Calculated properties

- SiCl3I on Si-terminated h-MoSi2(10-11): detailed balance with unit sticking on optB88-vdW//rev-vdW-DF2 (remark: the same calculation in rev-vdW-DF2 missed its lab check on binding energies) log10 k_des (s⁻¹) at 200 °C 10.4, log10 k_des (s⁻¹) at 300 °C 11.4, log10 k_des (s⁻¹) at 400 °C 12.1
- Al(CH3CH(CH3)O)I2* on Al-terminated γ-TiAl(110): detailed balance with unit sticking on rev-vdW-DF2 (remark: this method missed its lab check on binding energies; some starts fell apart, so it may be short-lived) log10 k_des (s⁻¹) at 200 °C -10.5, log10 k_des (s⁻¹) at 300 °C -5.4, log10 k_des (s⁻¹) at 400 °C -1.9
- Mo(110) with adsorbed cyclo-CH(CH2CH3)CH2CH2CH2CH2CH2: detailed balance with unit sticking on rev-vdW-DF2 (remark: this method missed its lab check on binding energies) log10 k_des (s⁻¹) at 200 °C 7.7, log10 k_des (s⁻¹) at 300 °C 9.2, log10 k_des (s⁻¹) at 400 °C 10.3
- CH3C(O)CHCO on the (111) surface of copper: detailed balance with unit sticking on optB88-vdW//rev-vdW-DF2 (remark: the same calculation in rev-vdW-DF2 missed its lab check on binding energies) log10 k_des (s⁻¹) at 200 °C 8.1, log10 k_des (s⁻¹) at 300 °C 9.8, log10 k_des (s⁻¹) at 400 °C 11.0
- SiF2I2 on Si-terminated CoSi2(111): detailed balance with unit sticking on rev-vdW-DF2 (remark: this method missed its lab check on binding energies) log10 k_des (s⁻¹) at 200 °C 12.7, log10 k_des (s⁻¹) at 300 °C 13.4, log10 k_des (s⁻¹) at 400 °C 13.8
- Al(C2H5)2Cl on Al/Sc-terminated Al3Sc(111): detailed balance with unit sticking on rev-vdW-DF2 (remark: this method missed its lab check on binding energies) log10 k_des (s⁻¹) at 200 °C 0.1, log10 k_des (s⁻¹) at 300 °C 3.2, log10 k_des (s⁻¹) at 400 °C 5.3
- SiClI3 adsorbed on the Si-terminated HfSi(210) surface (b < c < a): detailed balance with unit sticking on rev-vdW-DF2 (remark: this method missed its lab check on binding energies; an adsorbate has partly split; a pose with a barely broken bond is lower; some starts fell apart, so it may be short-lived) log10 k_des (s⁻¹) at 200 °C -15.3, log10 k_des (s⁻¹) at 300 °C -9.7, log10 k_des (s⁻¹) at 400 °C -5.9
- SiO on Al-terminated RuAl(100): detailed balance with unit sticking on r²SCAN+rVV10//rev-vdW-DF2 (remark: the same calculation in rev-vdW-DF2 missed its lab check on binding energies) log10 k_des (s⁻¹) at 200 °C -11.2, log10 k_des (s⁻¹) at 300 °C -6.3, log10 k_des (s⁻¹) at 400 °C -3.0
- SiF2I2 adsorbed on Ni-terminated δ-Ni2Si(100) (axes b < a < c): detailed balance with unit sticking on rev-vdW-DF2 (remark: this method missed its lab check on binding energies) log10 k_des (s⁻¹) at 200 °C 2.6, log10 k_des (s⁻¹) at 300 °C 5.1, log10 k_des (s⁻¹) at 400 °C 6.8
- C2H2 on Al/Co-terminated CoAl(110): detailed balance with unit sticking on RPBE//rev-vdW-DF2 (remark: the same calculation in rev-vdW-DF2 missed its lab check on binding energies) log10 k_des (s⁻¹) at 200 °C -7.0, log10 k_des (s⁻¹) at 300 °C -2.8, log10 k_des (s⁻¹) at 400 °C 0.1
- CH2CCH2* on Si-terminated t-WSi2(112): detailed balance with unit sticking on optB88-vdW//rev-vdW-DF2 (remark: the same calculation in rev-vdW-DF2 missed its lab check on binding energies) log10 k_des (s⁻¹) at 200 °C -2.2, log10 k_des (s⁻¹) at 300 °C 1.3, log10 k_des (s⁻¹) at 400 °C 3.7
- Ru(hfac)2(CO)2 adsorbed on Ru(0001), hfac: hexafluoroacetylacetonate: detailed balance with unit sticking on optB88-vdW//rev-vdW-DF2 (remark: the same calculation in rev-vdW-DF2 missed its lab check on binding energies) log10 k_des (s⁻¹) at 200 °C -16.6, log10 k_des (s⁻¹) at 300 °C -10.0, log10 k_des (s⁻¹) at 400 °C -5.4
- CH3CCH on Hf/N-terminated HfN(100): detailed balance with unit sticking on rev-vdW-DF2 (remark: this method missed its lab check on binding energies; the program warned about an electronic state) log10 k_des (s⁻¹) at 200 °C -0.5, log10 k_des (s⁻¹) at 300 °C 2.4, log10 k_des (s⁻¹) at 400 °C 4.5
- BCl3 on the (110) surface of tungsten: detailed balance with unit sticking on r²SCAN+rVV10//rev-vdW-DF2 (remark: the same calculation in rev-vdW-DF2 missed its lab check on binding energies) log10 k_des (s⁻¹) at 200 °C -8.1, log10 k_des (s⁻¹) at 300 °C -3.8, log10 k_des (s⁻¹) at 400 °C -0.9
- NH3 on the (111) surface of nickel: detailed balance with unit sticking on r²SCAN+rVV10//rev-vdW-DF2 (remark: the same calculation in rev-vdW-DF2 missed its lab check on binding energies) log10 k_des (s⁻¹) at 200 °C 5.0, log10 k_des (s⁻¹) at 300 °C 6.7, log10 k_des (s⁻¹) at 400 °C 7.9
- surface-bound IrF6 on IrSi (011) in the b < a < c axis setting, Si-terminated: detailed balance with unit sticking on rev-vdW-DF2 (remark: this method missed its lab check on binding energies) log10 k_des (s⁻¹) at 200 °C -29.9, log10 k_des (s⁻¹) at 300 °C -22.0, log10 k_des (s⁻¹) at 400 °C -16.4